Computed values

hydroxylated α-cristobalite SiO2(101) with 4.9 single silanols per nm², reaction O-WF5* + N2H4 → O-WF4(NHNH2)* + HF (co-reactant's ligand exchange; following O-H* + WF6 → O-WF5* + HF; the grafted W is bonded to one O of the surface), 1.63 nm² supercell by HSE06-D3(BJ)//r²SCAN+rVV10 (remark: r2SCAN+rVV10 missed its lab check on barriers; a higher saddle may lie on the way; a lower path may exist; the path ends above the lowest product, and the step's own rise may be far lower) → overall barrier (largest rise from any state to a later one, desorption included) 1.40 eV